First-principles data

With DFT-LDA, we obtain for a neutral tellurium self-interstitial (Teᵢ) in WMo₂VTe₈ (P3m1, #156) (36-atom supercell, referenced to the pure elements) (remark: doubtful: it includes the strain energy of another functional's geometry) a defect formation enthalpy ΔH_f of 1.12 eV.
With DFT (PBEsol), we obtain for a neutral hafnium vacancy (V_Hf) (site 1 of 3) in Hf₃NbMo₂N₆ (R3, #146) (48-atom supercell, referenced to the pure elements) a defect formation enthalpy ΔH_f of 4.36 eV.
Calculations on a neutral nickel vacancy (V_Ni) in TiFeNiAl (F4̄3m, #216) (32-atom supercell, referenced to the pure elements) with MS-PBEl (remark: doubtful: it includes the strain energy of another functional's geometry) yield a defect formation enthalpy ΔH_f of 2.03 eV.
Calculations on a neutral hydrogen interstitial defect (Hᵢ) in BaIrSbO₆ (P312, #149) (27-atom supercell, referenced to the pure elements) with BLYP (remark: doubtful: it includes the strain energy of another functional's geometry) yield a defect formation enthalpy ΔH_f of -0.48 eV.
Calculations on a neutral sulfur self-interstitial (Sᵢ) in Hf₃ZrS₅Te₃ (P3m1, #156) (48-atom supercell, referenced to the pure elements) with MACE-MPA-0 (machine-learned potential) (remark: doubtful: it includes the strain energy of another functional's geometry) yield a defect formation enthalpy ΔH_f of 1.48 eV.
With r2SCAN meta-GGA, we obtain for a neutral S vacancy in MgZn2SSe2 (I-4m2) (54-atom cell, from the pure elements) a defect formation enthalpy ΔH_f of 4.22 eV.
Calculations on a neutral Ga-on-In antisite in InGa4Al3N8 (Pm) (64-atom cell, from the pure elements) with MACE-MPA-0 (machine-learned potential) yield a defect formation enthalpy ΔH_f of -1.61 eV.
Calculations on a neutral Na-on-Zr antisite in Na2MgZrSe4 (P2/m) (32-atom cell, from the pure elements) with vdW-DF-C09 (remark: doubtful: it includes the strain energy of another functional's geometry) yield a defect formation enthalpy ΔH_f of 4.46 eV.
Calculations on a neutral silicon-on-iridium antisite defect (Si_Ir) in LaIrSiP (P4/nmm, #129) (32-atom supercell, referenced to the pure elements) with r2SCAN meta-GGA yield a defect formation enthalpy ΔH_f of 2.51 eV.
With vdW-DF2, we obtain for a neutral scandium-on-tin antisite defect (Sc_Sn) (site 2 of 2) in ScCoSn₄ (Fmmm, #69) (24-atom supercell, referenced to the pure elements) (remark: doubtful: it includes the strain energy of another functional's geometry) a defect formation enthalpy ΔH_f of -1.21 eV.
With PET-OMat-S (machine-learned potential), we obtain for a neutral indium vacancy (V_In) in MnAu₅In (P4/mmm, #123) (28-atom supercell, referenced to the pure elements) a defect formation enthalpy ΔH_f of 1.42 eV.
Calculations on a neutral platinum vacancy (V_Pt) in MgScPtCu (F4̄3m, #216) (32-atom supercell, referenced to the pure elements) with r2SCAN+D3(BJ) yield a defect formation enthalpy ΔH_f of 3.03 eV.
With HSE06 hybrid DFT, we obtain for a neutral oxygen interstitial defect (Oᵢ) in W₂MnB₂ (P4/mbm, #127) (30-atom supercell, referenced to the pure elements) (remark: not the ground state; doubtful: it includes the strain energy of another functional's geometry) a defect formation enthalpy ΔH_f of 2.63 eV.
With SevenNet-l3i5 (machine-learned potential), we obtain for a neutral nickel vacancy (V_Ni) (4-fold site) in Ca₂NbNi₃As₄ (P4̄m2, #115) (30-atom supercell, referenced to the pure elements) a defect formation enthalpy ΔH_f of 1.00 eV.
With r2SCAN meta-GGA, we obtain for a neutral Al interstitial in Hf4Nb2Al3C3 (C2/c) (24-atom cell, from the pure elements) (remark: doubtful) a defect formation enthalpy ΔH_f of 1.00 eV.
With r2SCAN meta-GGA, we obtain for a neutral antimony vacancy (V_Sb) in Ca₂Pd₃Sb₂ (C2/m, #12) (28-atom supercell, referenced to the pure elements) a defect formation enthalpy ΔH_f of 2.22 eV.
Calculations on a neutral lithium interstitial defect (Liᵢ) in tungstic oxide (P4̄2₁m, #113) (32-atom simulation cell, W-rich chemical potentials) with PET-OMAD-S (machine-learned potential) yield a defect formation enthalpy ΔH_f of -2.52 eV.
Calculations on a neutral antimony-on-tellurium antisite defect (Sb_Te) (site 1 of 5) in TlGe₃SbTe₅ (Cm, #8) (30-atom supercell, referenced to the pure elements) with MS2 (remark: doubtful: it includes the strain energy of another functional's geometry) yield a defect formation enthalpy ΔH_f of 0.83 eV.
Calculations on a neutral nitrogen vacancy (V_N) (next to 4 Al) in GaAl₂N₃ (I4̄m2, #119) (54-atom supercell, referenced to the pure elements) with HSE06 hybrid DFT (remark: doubtful: it includes the strain energy of another functional's geometry) yield a defect formation enthalpy ΔH_f of 6.26 eV.
Calculations on a neutral P-on-Ga antisite (site 2 of 5) in Ga5PAs2Sb2 (P1) (30-atom cell, from the pure elements) with r2SCAN meta-GGA yield a defect formation enthalpy ΔH_f of 2.37 eV.
Calculations on a neutral scandium vacancy (V_Sc) in Y₃ScIr₄ (P4/mmm, #123) (32-atom supercell, referenced to the pure elements) with MACE-MPA-0 (machine-learned potential) yield a defect formation enthalpy ΔH_f of 4.66 eV.
Calculations on a neutral arsenic-on-tellurium antisite defect (As_Te) in IrAsTe (P2₁/c, #14) (24-atom supercell, referenced to the pure elements) with DFT (PBEsol) yield a defect formation enthalpy ΔH_f of 0.40 eV.
With DFT-LDA, we obtain for a neutral boron vacancy (V_B) in Al₂BAs₃ (I4̄m2, #119) (30-atom supercell, referenced to the pure elements) (remark: doubtful: it includes the strain energy of another functional's geometry) a defect formation enthalpy ΔH_f of 0.93 eV.
With HSE06 hybrid DFT, we obtain for a neutral Rh-on-Ru antisite (site 3 of 3) in Y2Ru3RhSi4 (P-4m2) (30-atom cell, from the pure elements) (remark: doubtful: it includes the strain energy of another functional's geometry) a defect formation enthalpy ΔH_f of -0.57 eV.